At the LDA level, Zr2CN (No. 123) (P4/mmm order with 22% unlike pairs) (remark: doubtful: it includes the strain energy of another functional's geometry) shows an energy relative to the P4mm ordering of 16.03 meV per atom.